DFT results

| compound | symmetry | case | theory | result |
|---|---|---|---|---|
| AgZnSiO2(BO3) | I-4, tetragonal | - | GGA-PBEsol | density 3.55 g/cm³; energy above competing phases 118 meV/atom |
| Bi2OS2 | Pnma, orthorhombic | - | r2SCAN+D4 | net moment 0.00 μB per atom |
| RbCuO2 | Cmcm, orthorhombic | - | HSE | calculated band gap 3.02 eV |
| NdGaGe2O7 | P21/c | - | r²SCAN | elongation of the equilibrium shape 1.21; flatness of the equilibrium shape 1.32; share of the equilibrium shape on its main form of face 23 %; mean surface energy of the equilibrium shape 1.13 J/m²; formation energy of a 5 nm particle -2.250 eV per atom; sphericity of the equilibrium shape 0.90 |
| BeGeN2 | Pmc2_1, orthorhombic | - | derived from a search for surface states (r2SCAN) | share of the crystal's semilocal gap that the face keeps 99 % |
| Hg2CdZnS4 | P2 | temperature: 300, doping: 19 | scattering in proportion to the density of states in r2SCAN with spin-orbit coupling | Seebeck coefficient with 10¹⁹ electrons per cm³ at 300 K, with scattering in proportion to the density of states -24 μV/K; Seebeck coefficient with 10¹⁹ holes per cm³ at 300 K, with scattering in proportion to the density of states 288 μV/K |
| AgRu2O4 | Pnma, orthorhombic | - | r²SCAN | volume 11.0 Å³ per atom |
| Ag8Al7MoF32 | P-1 | - | r²SCAN | volume 12.1 Å³ per atom |
| NbGaSi | Fdd2, orthorhombic | - | r²SCAN | shear modulus 109 GPa; Young's modulus 266 GPa |
| AgGeH2SI3 | Cc | - | HSE | net moment 0.00 μB per atom |
| CaGdAlO4 | Cmcm, orthorhombic | - | r²SCAN | density 6.02 g/cm³; energy above competing phases 13 meV/atom; cohesive energy 6.47 eV/atom |
| CeThO4 | P-3m1, trigonal | - | r²SCAN | energy of formation -3.88 eV per atom |